Compound, Case, Method, Remark, Result
GaN (P63mc) with Ge on 6.25% of the N sites (2.7×10²¹ cm⁻³), "periodic array of neutral dopants, at the undoped r2SCAN lattice, no spin-orbit coupling", DFT-r2SCAN, not checked against measurements; one dopant per cell can't show mixed charge states, number of mobile carriers per dopant in the bands of the host 0.00
reaction RhCp(CO)2* + H* → Rh(CO)2* + CpH* on Rh(211), -, harmonic transition-state theory on optB88-vdW//rev-vdW-DF2, "the same calculation in rev-vdW-DF2 missed its lab check on barriers; the saddle is only one stage's, and another may be higher; DFT didn't follow the whole path", "300 °C reverse rate constant per site at unit coverages, log10(k/s⁻¹) 6.9"
T-phase (P4mm) PbTiO3 (001) layer between two grounded Pt (001) contacts, "17 cation planes thick, ending in TiO2, at -3% biaxial strain, fcc Pt strained to fit the film, abrupt single-domain model, at the interface that the polarization points away from", r2SCAN+rVV10, not checked against measurements, interface distance d from the film's terminal cations to the electrode's first atomic layer 2.50 Å; buckling Δz of the first electrode plane 0.00 Å; Bader charge per unit area of the electrode half nearer the interface 2.43 e/nm²; average net Bader charge of the outermost O in the film -1.07 e; maximum vertical offset Δz of the film's O from its outermost cations (positive toward the electrode) 0.45 Å
bare Ru(0001), "C atom (in C2H6FSi; bonded to 3 H and Si; one of 2 alike) of reacted SiMe3F (split into C2H6FSi (on Ru) and CH3 (on Ru)), coverage 0.99 per nm²", RPBE ΔSCF on r2SCAN+rVV10 geometries, "its lab check passed, but had no case like this; other products may be lower", "C 1s BE (vs. EF, one-point calibration to experiment) 283.77 eV"
surface reaction CH3C(O)2CHC(CH2)O_ads → CH3C(O)2CC(CH2)O_ads + H_ads on single-crystal Mo(111), -, harmonic transition-state theory on r2SCAN+rVV10//rev-vdW-DF2, the same calculation in rev-vdW-DF2 missed its lab check on barriers, "log10 of the forward rate constant in s⁻¹ at 200 °C 5.0; log10 of the forward rate constant in s⁻¹ at 300 °C 6.4; log10 of the forward rate constant in s⁻¹ at 400 °C 7.4; 300 °C reverse rate constant per site at unit coverages, log10(k/s⁻¹) 2.9"
amorphous GaZnO_x (Ga/Zn = 5/1), "Ga atom (neighbours O at 1.79, 1.82, 1.89 and 1.90 Å; nearest metal Ga at 2.89 Å; 4.61 Å from the defect) at an O vacancy holding two H (charge +1; as H2; the missing O was bonded to 3 Ga; nearest metals Ga at 1.7 Å, Ga at 2.6 Å, Ga at 2.8 Å, Ga at 2.9 Å and Ga at 3.4 Å)", LAK on r2SCAN geometries, not checked against measurements; a learned potential made the glass; the isotropic part lacks core polarization; this form is never the stable one in HSE06, isotropic average Tr(A)/3 of the ⁶⁹Ga hyperfine tensor 21.9 MHz; smallest-magnitude principal value of the ⁶⁹Ga hyperfine tensor 21.0 MHz; intermediate-magnitude principal value of the ⁶⁹Ga hyperfine tensor 21.2 MHz; ⁶⁹Ga HFC tensor principal value of greatest magnitude 23.5 MHz
Ir(111) with adsorbed GaCl3 and no other surface species or termination layer, "molecular adsorption, coverage 0.98 nm⁻²", r2SCAN+rVV10, "at best metastable, as a reacted form is lower in r2SCAN+rVV10", "adsorbate net charge from Bader analysis -0.20 e; adsorbate-induced work-function shift, Δφ 0.38 eV"
sinoite (disilicon dinitride oxide), "titanium on the silicon site (Ti_Si), charge -1, spin 1/2, about C1 symmetry, nucleus: Si with 1 O at 1.63 Å and 3 N at 1.67 to 1.74 Å, 3.01 Å from the atom with the most spin", r2SCAN on HSE06 geometries, the isotropic part lacks core polarization, ²⁹Si isotropic hyperfine coupling constant -36.7 MHz; b(²⁹Si) (A∥ = a + 2b) -1.64 MHz
SiCl4 adsorbed on GaAs(110) with one OH on each top Ga and one H on each top As, "coverage 0.74 per nm², reacted: split into SiOHCl3 (with OH from the surface, unbound) and Cl (on Ga), 1 Si-Cl bond opened", ωB97M-V//r2SCAN+rVV10, "not checked against measurements; the surface is metastable, as it has a lower form; other products may be lower", reactive adsorption energy from the gas (negative if exothermic) -1.89 eV
gas-phase reaction e + AsS → As⁺ + S + 2e, -, CCSD(T)//ωB97X-D3(BJ), not checked against measurements; an atom's spin-orbit lowering may be too small, thermochemical threshold Eth(0 K) 13.62 eV
amorphous SiO2 surface model (OH coverage = 4.1 nm⁻²), "band of the O-H stretch of weakly hydrogen-bonded OH bonded to Si (the lower in wavenumber of 2 such; one mode per cell) at the reacting site before the step O-H* + O-MoCl4* → (O)2MoCl3* + HCl (earlier: MoCl5 binds at O-H and loses Cl as HCl), lateral cell size 1.5 nm²", rev-vdW-DF2, "one small patch, and a learned potential made the glass", mean length of the bonds involved in the stretch 0.985 Å
H2S on fluorinated anatase TiO2(101) (5.2 terminal and 5.2 bridging F per nm²), "molecular adsorption, coverage 0.86 nm⁻²", rev-vdW-DF2//r2SCAN+rVV10, "not checked against measurements; the gap nearly closes, so it's sensitive to the cell and method", ΔE_ads (negative means binding) -0.19 eV
H interstitial at the coincidence-lattice interface between NiAl(110) and Ru(0001), "area per solute 0.93 nm², surface cell ratio 8:15, relative rotation 30°, residual Ru strain -0.2% / -2.2%", DFT-r2SCAN, "not checked against measurements; an idealized interface, with no sites tried inside the Ru; the conductor would break within itself first", free-surface segregation energy from an interstitial site in bulk NiAl (negative if bound) (solute on the Ru fracture surface) -1.36 eV
single gas-phase pair of neutral Cr and In atoms, "b = 0 trajectory on the lowest electronic state found, as a function of relative translational energy", scalar-relativistic PBE0, not checked against measurements, minimum interatomic separation R_min in a collision at 1 eV 2.136 Å; minimum interatomic separation R_min in a collision at 3 eV 1.946 Å; minimum interatomic separation R_min in a collision at 10 eV 1.679 Å; minimum interatomic separation R_min in a collision at 30 eV 1.406 Å; minimum interatomic separation R_min in a collision at 100 eV 1.104 Å; minimum interatomic separation R_min in a collision at 300 eV 0.837 Å
bare RuAl (110) substrate, "B atom (bonded to 3 F, and to 2 Ru of the surface) of intact adsorbed BF3, coverage 1.00 × 10¹⁴ cm⁻²", r2SCAN+rVV10, -, "minimum bond distance r_min(B–F) 1.38 Å; longest B–F bond length 1.44 Å; minimum adsorbate–substrate bond length d(B–Ru) 2.43 Å; longest adsorbate–surface B–Ru bond 2.44 Å; height along the surface normal, measured from the adsorbate-free slab's topmost heavy atom 1.9 Å"
a-In–Ga–Zn–O with cation ratio In:Ga:Zn = 1:1:4, "O atom (bonded to 1 In, 1 Ga and 2 Zn; 3.17 Å from the defect) at an O vacancy holding one H (charge -1; as H on metal; the missing O was bonded to 1 In and 2 Zn; nearest metals Zn at 1.9 Å, Zn at 1.9 Å, In at 2.5 Å, Zn at 3.0 Å and Ga at 3.1 Å)", DFT-r2SCAN, "not checked against measurements; a learned potential made the glass; metals trap two of the electrons, and in HSE06 such forms are almost never as stable as charge +1; includes a lasting rearrangement of the glass; without the cell's charged background, about 0.2 eV higher per unit of positive charge; with the core hole its sign may differ", initial-state oxygen 1s core-electron binding energy minus its mean value in the film without defects 0.86 eV; initial-state O 1s core-level binding energy shift relative to the same atom in the defect-free structure 0.12 eV